We ran r2SCAN + one-dimensional multiphonon theory with HSE06 coupling on P on S's site in zinc-blende ZnS [F-43m] (net spin 1 μB at charge +2 and 0 μB at charge +1) (remark: one charge is never the lowest (negative U); the spin is unsure; one charge would lose its carrier to a band; such values missed their lab check badly, and real capture can be far faster) and found that its direct multiphonon capture cross-section at 300 K (hole capture at charge +1) is 4.5e-24 cm².
We ran HSE06 + one-dimensional multiphonon theory on Si on C's site in 3C-SiC [F-43m] (net spin 1 μB at charge +1 and 0 μB at charge 0) (remark: the carrier changes its orbital on the way; from an extrapolated curve; such values missed their lab check badly, and real capture can be far faster) and found that its direct multiphonon capture cross-section at 300 K (hole capture at charge 0) is 2.1e-14 cm², its direct multiphonon capture cross-section at 150 K (hole capture at charge 0) is 3e-14 cm², its direct multiphonon capture cross-section at 450 K (hole capture at charge 0) is 1.6e-14 cm², its direct multiphonon capture coefficient at 300 K (hole capture at charge 0) is 1.8e-07 cm³/s and its activation energy of the capture cross-section near 300 K (hole capture at charge 0) is -0.02 eV.
We ran HISS + one-dimensional multiphonon theory with HSE06 coupling on N in an interstitial position in baddeleyite (O2Zr) (net magnetization 1 μB (q = -2), 0 μB (q = -3)) (remark: one charge is never the lowest (negative U); the carrier changes its orbital on the way; other routes probably dominate; such values missed their lab check badly, and real capture can be far faster) and found that its direct multiphonon capture cross-section at 300 K (electron capture at charge -2) is 1.8e-22 cm².
We ran HISS + one-dimensional multiphonon theory with HSE06 coupling on a substitutional Lu impurity at the Hf site adjacent to a substitutional Lu impurity at the Hf site in monoclinic HfO2 (net magnetization 1 μB (q = +1), 0 μB (q = 0)) (remark: the host also self-traps holes; from an extrapolated curve; near or past the s-wave limit, so it only shows fast capture; such values missed their lab check badly, and real capture can be far faster) and found that its direct multiphonon capture cross-section at 300 K (hole capture at charge 0) is 2.9e-14 cm².
We ran DD-r2SCAN + one-dimensional multiphonon theory with HSE06 coupling on a Se-on-Zn antisite defect in zinc-blende SeZn [F-43m, No. 216] (net magnetization 0 μB (q = 0), 1 μB (q = -1)) (remark: a lower electronic state was found; one vibration describes it poorly; such values missed their lab check badly, and real capture can be far faster) and found that its direct multiphonon capture cross-section at 300 K (electron capture at charge 0) is 4.5e-15 cm².
We ran HISS + one-dimensional multiphonon theory with HSE06 coupling on interstitial H in CaF2 [Fm-3m] (net spin 0 μB at charge +1 and 1 μB at charge 0) (remark: one charge is never the lowest (negative U); one vibration describes it poorly; from an extrapolated curve; other routes probably dominate; such values missed their lab check badly, and real capture can be far faster) and found that its direct multiphonon capture cross-section at 300 K (electron capture at charge +1) is 4.7e-22 cm².
When In on a lattice site adjacent to Pt on a lattice site in c-Si (net magnetization 0 μB (q = +1), 1 μB (q = 0)) is calculated with HSE06 + one-dimensional multiphonon theory (remark: the carrier changes its orbital on the way; from an extrapolated curve; other routes probably dominate; such values missed their lab check badly, and real capture can be far faster), the direct multiphonon capture cross-section at 300 K (electron capture at charge +1) is 1.2e-23 cm², the direct multiphonon capture cross-section at 450 K (electron capture at charge +1) is 3.6e-21 cm², the direct multiphonon capture coefficient at 300 K (electron capture at charge +1) is 2.5e-16 cm³/s and the activation energy of the capture cross-section near 300 K (electron capture at charge +1) is 0.40 eV.
When a substitutional F impurity at the O site adjacent to the Ga vacancy in beta-Ga2O3 [C2/m, No. 12] (with the Ga site 4-coordinated by O (⟨d⟩ = 1.84 Å) and the O site 3-coordinated by Ga (⟨d⟩ = 1.91 Å), net spin moment 2 μ_B at q = 0, 1 μ_B at q = -1) is calculated with HISS + one-dimensional multiphonon theory with HSE06 coupling (remark: the host also self-traps holes; from an extrapolated curve; near or past the s-wave limit, so it only shows fast capture; such values missed their lab check badly, and real capture can be far faster), the direct multiphonon capture cross-section at 300 K (hole capture at charge -1) is 4.6e-14 cm².
We ran r2SCAN + one-dimensional multiphonon theory with HSE06 coupling on a substitutional Sb impurity at the Hf site in ordered Hf0.5Zr0.5O2 [Pc, No. 7] (net magnetization 1 μB (q = 0), 0 μB (q = -1)) (remark: one charge is never the lowest (negative U); the host also self-traps holes; other routes probably dominate; such values missed their lab check badly, and real capture can be far faster) and found that its direct multiphonon capture cross-section at 300 K (hole capture at charge -1) is 6.3e-19 cm².
We ran HISS + one-dimensional multiphonon theory with HSE06 coupling on Al on a lattice site adjacent to H in an interstitial position in C [Fd-3m, No. 227] (net magnetization 1 μB (q = -1), 0 μB (q = -2)) (remark: the pair isn't bound at some charges; such values missed their lab check badly, and real capture can be far faster) and found that its direct multiphonon capture cross-section at 300 K (electron capture at charge -1) is 2e-19 cm².
We ran DD-r2SCAN + one-dimensional multiphonon theory with HSE06 coupling on an As-on-Ga antisite defect in CuAu-I ordered In0.5Ga0.5As (net magnetization 0 μB (q = +2), 1 μB (q = +1)) (remark: such values missed their lab check badly, and real capture can be far faster) and found that its direct multiphonon capture cross-section at 300 K (electron capture at charge +2) is 1.6e-14 cm².
We ran DD-r2SCAN + one-dimensional multiphonon theory with HSE06 coupling on a substitutional S impurity at the As site adjacent to H in an interstitial position in cubic AsGa (total spin moment of 0 μB in the +2 charge state and 1 μB in the +1 charge state, with a metastable structure in the +1 charge state) (remark: one charge is never the lowest (negative U); the pair isn't bound at some charges; from an extrapolated curve; such values missed their lab check badly, and real capture can be far faster) and found that its direct multiphonon capture cross-section at 300 K (electron capture at charge +2) is 1.8e-13 cm².